DFT results

* nonpolar o-phase (Pbcn) HfO2 (011) film with 3 layers of metal ions and vacuum on both sides, indexing cell: 4.9 × 5.7 × 5.2 Å, adsorbates: none: one-shot HSE06 on r2SCAN+rVV10 orbitals and geometries (remark: this method missed its lab check; it may have no barrier to the lower form; only metastable; the k-mesh can miss a band edge) bulk-referenced ionization potential on the side with the higher vacuum level 7.89 eV, bulk-based ionization potential (IP) of the surface with lower E_vac 7.75 eV
* substrate-free ZrO2 film 8 cation layers thick, cut parallel to the (100) plane of the tetragonal P42/nmc crystal, 3.6 × 3.6 × 5.2 Å cell setting, surface peroxide formed by adding 3 O per face per 37 Å² cell: one-shot HSE06 on r2SCAN+rVV10 orbitals and geometries (remark: this method missed its lab check; it may have no barrier to the lower form; only metastable; the k-mesh can miss a band edge) bulk-referenced ionization potential on the side with the higher vacuum level 9.66 eV, bulk-based ionization potential (IP) of the surface with lower E_vac 9.26 eV
* freestanding Hf0.5Zr0.5O2 membrane with (211) faces and 5 cation layers, derived from the antipolar orthorhombic Pbca polymorph, indexed with a = 10.0 Å, b = 5.2 Å, c = 5.1 Å, alternating Hf/Zr planes, +3% in-plane biaxial strain, unpassivated: r2SCAN+rVV10 (remark: the same calculation in HSE06 missed its lab check; it may have no barrier to the lower form; only metastable; the k-mesh can miss a band edge) bulk-referenced ionization potential on the side with the higher vacuum level 6.91 eV, bulk-based ionization potential (IP) of the surface with lower E_vac 6.83 eV